Relaxed structures from a DFT study of an O vacancy near the interface of Al2O3 on In-terminated InP(001)

They can include metastable forms and reference structures, such as a clean host or a free molecule. Learned potentials proposed many of the starting structures, and made any amorphous part.

A periodic cell (Al116H4In112O195P96, charge +2), relaxed in HSE06:
523
Lattice="11.8136 11.8136 0 -11.8136 11.8136 0 0.3338 0.4991 31.6408" pbc="T T T"
O -3.994 10.782 0.142
O 7.869 10.809 0.147
In -11.289 11.924 0.098
In 0.503 11.969 0.116
In -5.31 17.538 0.132
In -2.835 3.081 0.16
In -0.357 6.377 0.171
In -2.821 14.88 0.197
In -0.325 18.13 0.179
In 2.776 3.334 0.265
In 2.752 15.152 0.252
In 6.073 11.846 0.47
In -5.769 11.85 0.455
In -2.9 9.221 0.944
In -8.866 9.08 0.965
In 8.939 9.227 0.951
In 2.917 9.133 1.076
P 4.532 4.759 1.59
P 4.523 16.581 1.556
P -1.516 4.675 1.682
P -4.405 13.585 1.713
P 7.423 13.6 1.708
P -1.52 16.481 1.722
P 1.548 1.72 1.823
P -4.5 7.476 1.782
P 7.342 7.505 1.849
P 1.546 13.549 1.843
P 1.364 19.24 1.838
P 1.346 7.43 1.86
P -1.186 10.776 1.875
P 10.654 10.78 1.879
P -7.282 10.629 2.048
P 4.553 10.661 2.092
In 5.902 15.098 3.145
In 0.015 3.213 3.179
In 3.058 6.084 3.233
In -2.856 12.126 3.222
In 8.975 12.136 3.211
In 0.009 15.027 3.207
In -5.909 15.081 3.172
In 3.061 17.899 3.218
In -2.962 6.091 3.263
In 0.036 9.123 3.342
In -2.941 17.91 3.307
In 0.064 20.928 3.327
In -5.839 8.995 3.368
In 5.978 9.009 3.413
In -8.844 12.148 3.391
In 2.97 12.174 3.416
P -1.44 1.796 4.741
P -4.429 4.645 4.738
P 1.539 4.633 4.687
P -1.46 7.588 4.722
P -4.32 10.573 4.687
P 7.512 10.593 4.697
P -7.281 13.593 4.749
P 1.549 16.453 4.691
P -1.434 19.415 4.735
P -7.392 7.591 4.777
P 4.413 7.594 4.794
P -10.261 10.571 4.799
P 1.548 10.575 4.8
P -1.449 13.597 4.751
P 4.545 13.617 4.752
P -4.43 16.456 4.755
In 0.027 0.267 6.186
In -2.928 3.213 6.226
In 2.999 3.197 6.214
In -5.868 6.135 6.22
In 0.069 6.133 6.168
In 5.941 6.133 6.231
In -2.895 9.096 6.203
In 8.932 9.105 6.207
In -5.819 12.043 6.172
In 0.023 12.078 6.197
In 6.002 12.059 6.174
In -2.93 15.02 6.237
In 3.006 15.023 6.22
In 0.085 17.951 6.175
In -8.806 9.105 6.266
In 2.997 9.111 6.277
P 1.521 1.717 7.673
P -1.421 4.684 7.668
P 4.462 4.666 7.697
P -4.387 7.631 7.67
P 1.506 7.612 7.691
P 7.429 7.638 7.666
P -7.305 10.592 7.68
P -1.431 10.579 7.672
P 4.511 10.602 7.676
P 10.391 10.591 7.675
P -4.384 13.516 7.694
P 1.526 13.535 7.671
P 7.44 13.527 7.696
P -1.414 16.499 7.664
P 4.475 16.486 7.698
P 1.519 19.43 7.693
In 0.041 3.192 9.141
In -2.893 6.164 9.136
In 0.029 9.1 9.148
In -8.816 12.052 9.139
In 3.006 12.063 9.139
In -5.867 15.001 9.149
In 0.049 15.013 9.14
In -2.889 17.98 9.125
In 0.039 20.921 9.143
In 2.993 6.143 9.155
In -5.855 9.1 9.153
In 5.96 9.107 9.151
In -2.9 12.044 9.155
In 8.92 12.053 9.16
In 5.96 15.013 9.154
In 3.004 17.961 9.154
P -1.415 1.713 10.635
P -4.368 4.69 10.612
P 1.497 4.687 10.621
P -7.316 7.598 10.623
P -1.427 7.62 10.637
P 4.489 7.606 10.616
P -10.304 10.582 10.619
P -4.377 10.567 10.624
P 1.504 10.592 10.604
P 7.441 10.573 10.626
P -7.355 13.534 10.618
P -1.416 13.527 10.616
P 4.473 13.546 10.617
P -4.369 16.499 10.589
P 1.511 16.504 10.617
P -1.423 19.441 10.625
In 2.958 9.07 12.025
In -2.89 15.03 12.05
In 2.97 20.868 12.034
In -2.882 3.227 12.073
In 2.967 3.201 12.062
In 0.041 6.146 12.126
In 5.99 6.145 12.09
In -5.821 6.154 12.123
In -2.917 9.083 12.097
In 8.902 9.082 12.089
In 11.85 12.037 12.126
In -5.849 12.069 12.061
In 0.043 12.056 12.114
In 5.98 12.088 12.065
In 2.994 15.036 12.066
In 0.05 17.972 12.108
P -7.346 10.527 13.447
P 4.456 10.555 13.429
P 4.489 4.643 13.525
P -4.378 13.582 13.513
P 7.459 13.58 13.535
P 1.487 1.77 13.575
P -1.438 4.676 13.616
P -4.323 7.592 13.627
P 7.478 7.59 13.607
P 1.501 7.658 13.588
P 10.346 10.545 13.593
P -1.47 10.574 13.567
P 1.499 13.606 13.552
P -1.43 16.484 13.57
P 4.497 16.466 13.562
P 1.53 19.44 13.6
In 3.02 6.131 14.943
In 5.965 9.174 14.91
In -8.801 12.02 14.86
In 3.037 12.076 14.858
In -5.833 9.159 14.951
In -2.932 12.108 14.991
In 8.884 12.086 15.019
In -5.898 14.966 15.022
In 5.972 15.005 15.046
In 3.021 17.925 15.023
In -0.041 3.17 15.114
In -0.095 9.036 15.074
In 0.027 15.056 15.09
In -2.874 17.892 15.113
In -0.045 20.826 15.068
In -2.827 6.147 15.183
P 1.383 10.772 16.298
P 1.408 22.512 16.349
P 4.559 7.609 16.394
P 7.258 10.741 16.437
P -7.149 13.2 16.397
P 4.671 13.27 16.403
P 4.628 19.38 16.438
P 1.626 4.629 16.469
P -4.515 10.752 16.451
P -1.491 13.552 16.529
P 10.348 13.453 16.616
P -4.425 16.4 16.571
P 7.456 16.4 16.619
P 1.574 16.497 16.559
P -1.269 7.481 16.737
P -1.323 19.243 16.688
In 2.93 9.172 17.383
In 2.959 20.885 17.425
In -2.97 9.123 17.544
In 8.797 9.08 17.478
In -8.816 14.601 17.524
In 3.069 14.721 17.593
In 6.292 6.446 17.865
In -5.462 6.423 17.969
In 0.22 12.339 17.965
In 0.239 0.378 18.087
In -3.011 14.855 18.108
In 8.787 14.767 18.159
O 1.458 7.995 18.344
In -5.744 12.06 18.412
In 6.027 12.125 18.419
In 0.442 17.953 18.407
O 1.482 19.723 18.352
In 0.998 6.018 18.473
O 7.311 8.048 18.574
O -4.469 8.085 18.613
O 1.438 1.966 18.691
O 1.518 13.798 18.712
O 7.722 13.168 19.146
O -4.245 13.393 19.148
O -7.557 15.09 19.113
O 4.392 15.054 19.162
H -2.187 15.919 19.186
O -9.097 10.069 19.305
O 2.753 10.088 19.299
O 8.626 10.162 19.315
H -2.273 3.932 19.358
O -3.194 10.28 19.382
O 3.046 5.952 19.612
O 3.369 17.734 19.663
Al 1.323 20.762 19.74
Al 4.369 4.834 19.834
Al 1.386 8.999 19.766
O -6.135 10.206 19.844
O 5.662 10.196 19.805
O -0.57 11.876 19.806
O -7.459 12.427 19.763
O 4.334 12.429 19.762
O 0.607 4.493 19.896
Al 7.147 9.231 19.889
O 0.709 16.374 19.854
O -6.022 17.7 19.86
Al -4.625 9.235 19.954
O 11.474 11.716 20.022
Al 4.578 16.56 19.988
O 6.055 17.559 19.951
O -0.374 21.098 20.036
Al 1.011 2.799 20.165
Al 1.204 14.728 20.155
O -0.192 9.464 20.263
Al 10.072 10.555 20.303
Al -7.809 10.764 20.323
Al 4.022 10.785 20.327
Al -1.695 10.506 20.4
O -0.146 18.676 20.608
O -0.028 6.936 20.716
Al -7.6 13.982 20.669
Al 4.349 13.963 20.755
Al -4.186 13.655 20.897
O -0.463 2.334 21
Al 7.89 13.144 20.954
O -0.221 14.205 21.04
O 2.246 8.29 21.139
Al 3.053 18.536 21.135
O 2.235 20.059 21.093
O 2.45 2.746 21.192
Al 2.904 6.714 21.17
O 6.189 13.908 21.159
O 2.591 14.639 21.239
O 9.472 12.166 21.322
O -5.811 14.302 21.271
Al 0.286 5.4 21.355
O -4.724 8.129 21.402
O 7.093 8.151 21.357
O -2.316 9.149 21.387
Al 0.429 17.241 21.354
Al -5.669 6.619 21.524
Al 6.07 6.688 21.454
Al -0.263 12.504 21.484
O -2.959 14.64 21.523
O -7.481 15.99 21.469
Al -0.877 20.064 21.498
Al -0.767 8.281 21.619
O 4.724 15.768 21.59
O -2.302 21.238 21.568
Al 11.337 12.465 21.737
O 8.455 14.764 21.715
O -1.72 11.624 21.942
O -8.63 10.573 21.981
O 3.198 10.573 21.979
O -4.469 12.229 22.016
Al -1.638 3.086 22.112
O 4.405 6.82 22.095
O 2.077 17.369 22.114
O 4.494 18.635 22.137
O 1.957 5.538 22.165
O 7.254 11.888 22.163
Al -1.415 14.936 22.162
Al 6.632 15.413 22.153
O -1.055 4.75 22.292
O -7.596 12.95 22.353
O 4.214 12.887 22.385
O -0.843 16.604 22.408
Al 2.839 3.955 22.514
O -10.631 12.572 22.549
O -5.116 17.236 22.549
Al -3.352 8.426 22.636
Al 2.18 9.229 22.641
O 1.128 12.446 22.63
Al -6.07 15.72 22.565
Al 3.035 15.811 22.599
O 6.877 17.193 22.578
O -2.007 19.102 22.637
Al 2.133 20.992 22.608
Al -3.398 20.294 22.662
O 0.309 20.767 22.697
O -1.857 7.333 22.815
O 0.35 9.117 22.841
Al 5.895 12.808 22.834
Al -5.919 12.936 22.838
Al 8.899 11.451 23.011
Al -9 12.029 23.018
Al -3.097 11.59 23.057
Al 2.824 11.99 23.079
O 10.796 11.361 23.163
O -0.897 2.245 23.482
Al -1.668 5.806 23.584
O -0.835 14.036 23.551
O 6.432 14.411 23.601
Al -1.559 17.735 23.619
O 1.57 3.545 23.744
O -3.43 9.967 23.655
O -5.427 14.498 23.666
O 4.292 4.559 23.759
O 2.887 8.002 23.77
O 8.473 9.897 23.836
O 1.595 15.442 23.773
O 2.867 19.86 23.772
Al 0.939 1.875 23.944
Al 3.774 6.447 23.861
O 4.12 16.5 23.878
O 7.506 7.64 24.017
Al 0.977 13.752 23.992
Al 3.8 18.32 23.971
Al -0.078 21.962 23.964
O -4.171 7.667 24.075
O 8.781 12.845 24.175
Al -4.511 17.739 24.177
O 1.762 22.097 24.197
Al -4.713 6.007 24.286
O 2.012 10.3 24.303
O -3.018 12.898 24.255
Al 0.213 9.881 24.435
O -2.901 16.921 24.404
O -2.978 5.168 24.506
O -5.625 12.198 24.534
O -9.085 12.98 24.548
O -0.169 5.983 24.552
O 6.104 12.161 24.614
O 2.713 12.983 24.571
O -0.132 18.104 24.607
Al 7.274 13.47 24.81
O 5.316 18.667 24.813
Al 1.169 4.858 24.858
O 5.124 6.722 24.935
Al -4.537 13.568 24.852
Al 1.162 16.847 24.86
O -1.201 10.439 25.133
Al 2.42 8.806 25.24
Al -3.663 9.041 25.209
Al 10.207 13.43 25.151
Al -1.561 13.487 25.217
Al 2.378 20.74 25.222
O 2.633 5.733 25.261
Al 8.105 8.892 25.28
O 0.178 1.364 25.435
Al 4.974 16.248 25.392
O 6.694 16.525 25.434
O -5.077 16.626 25.423
O 2.584 17.725 25.365
O -0.861 21.336 25.411
O -5.486 9.593 25.546
O 0.22 13.261 25.511
Al -6.847 16.562 25.485
O 0.715 8.503 25.6
O 6.221 9.478 25.615
Al -0.539 7.29 25.72
O -2.436 19.357 25.749
O -2.265 7.675 25.755
Al -3.389 4.098 25.937
Al -0.481 19.535 25.858
O -1.66 3.309 26.02
Al -6.417 8.175 26.016
O -1.655 15.174 26.048
Al -3.35 15.962 25.953
Al 5.327 8.047 26.107
Al 6.03 11.182 26.099
Al -5.77 11.259 26.062
Al 3.634 13.15 26.094
Al -8.193 13.28 26.067
O 7.781 14.262 26.235
O 4.559 14.702 26.16
O -7.335 14.915 26.17
O -4.074 14.359 26.287
O 3.711 20.552 26.332
O 1.219 20.099 26.351
O 1.034 4.215 26.494
O 3.541 8.513 26.531
O 9.674 12.252 26.534
O 1.023 16.077 26.465
O -7.271 11.896 26.695
O -2.139 12.447 26.664
O -3.275 9.775 26.829
Al -1.632 10.679 26.845
O 4.516 11.757 26.773
O 8.514 9.702 26.863
Al 10.225 10.491 26.881
Al 0.707 0.959 27.024
O 4.469 17.098 26.982
O 4.439 5.419 27.139
Al 0.742 12.795 27.076
Al 2.593 16.888 27.147
Al 2.587 5.055 27.162
O -0.781 6.347 27.184
Al -2.555 6.662 27.219
O -5.258 7.455 27.205
O -0.748 18.358 27.216
O 0.221 22.966 27.241
Al -0.449 3.583 27.287
O 6.463 7.427 27.323
O 0.286 11.158 27.25
O -9.477 13.288 27.316
Al -0.405 15.406 27.281
Al -2.506 18.468 27.263
O -3.252 5.078 27.442
O -4.922 12.121 27.417
O 6.89 12.056 27.437
O 2.38 13.241 27.361
O -3.232 16.897 27.479
Al 8.375 13.094 27.628
Al -3.467 13.178 27.688
Al 2.576 19.89 27.724
O 1.834 6.54 27.934
Al 4.777 15.443 27.913
Al -7.057 15.497 27.955
O -0.317 1.983 28.064
Al 2.752 8.053 28.11
O -0.271 13.827 28.118
O 1.907 18.237 28.099
Al -4.19 8.91 28.197
Al 5.535 18.139 28.233
Al 7.624 8.877 28.266
O 3.018 3.836 28.436
Al 5.566 6.336 28.438
O -1.047 9.486 28.394
O 3.049 15.607 28.389
O -1.048 21.25 28.416
Al -6.464 12.189 28.536
O 4.143 19.346 28.499
Al 0.235 6.123 28.581
O -2.983 7.529 28.616
O -5.778 9.697 28.55
Al 5.361 12.161 28.571
O -6.981 13.905 28.626
Al 0.258 17.965 28.577
O 6.038 9.662 28.655
O 4.869 13.88 28.656
O 8.491 14.519 28.737
O 6.107 16.449 28.654
O -5.7 16.452 28.733
O -3.004 19.313 28.663
Al 0.37 10.383 28.8
O -3.322 14.55 28.823
O -0.149 16.264 28.843
O 1.978 21.326 28.831
Al 0.381 22.166 28.774
O -0.118 4.423 28.856
O 4.167 7.468 28.884
O 1.985 9.5 28.915
Al 7.829 16.088 28.929
Al -8.79 13.728 28.957
Al 3.052 13.749 28.985
Al -3.959 16.126 28.982
O -2.655 12.198 29.145
O 9.182 12.175 29.098
O -8.158 11.938 29.297
O 3.669 11.947 29.37
Al -6.657 8.558 29.523
Al 10.665 13.029 29.457
Al -1.166 13.052 29.47
Al -1.851 8.475 29.641
O -3.391 9.584 29.702
O 8.448 9.574 29.744
Al -1.835 20.231 29.686
O -0.31 7.18 29.782
Al 5.258 8.582 29.754
O -0.347 18.955 29.819
O -5.701 7.109 29.899
Al -8.807 10.494 29.941
O -0.034 11.718 29.927
O -0.03 23.507 29.912
O 6.241 7.138 30.044
Al 3.021 10.529 30.043
Al -3.818 11.229 30.03
Al 8.03 11.23 30.035
O -5.418 12.038 30.034
O 6.422 12.019 30.057
O 1.709 2.123 30.156
Al 0.575 3.486 30.226
O 1.72 13.968 30.176
Al 0.559 15.317 30.201
O -3.72 4.853 30.625
O -0.924 2.503 30.739
O -7.654 9.366 30.675
O -3.69 16.682 30.685
O 4.179 9.423 30.8
O -0.918 14.322 30.762
H -7.557 14.83 30.876
H 4.241 14.843 30.865
O 1.309 4.744 31.204
O 1.274 16.565 31.214
O -1.489 8.476 31.388
O -9.695 10.83 31.408
O -1.485 20.257 31.435
O 2.088 10.849 31.474
In -5.055 6.24 31.637
